Computed values

PBEsol on r2SCAN+rVV10 geometries gives an unsupported (101) thin film of I41/amd anatase TiO2 with a thickness of 4 metal-atom layers (2×1 cell, with 2 × (O added as a peroxide) on each face per 39 Å² cell) (remark: not checked against measurements; these methods wrongly put other TiO2 phases below rutile) a formation energy from bulk rutile (P42/mnm) and free O2 molecules at 0 K of 237.0 meV per cation and an excess energy of the underlying bulk polymorph over bulk rutile (P42/mnm) of -63.4 meV per cation.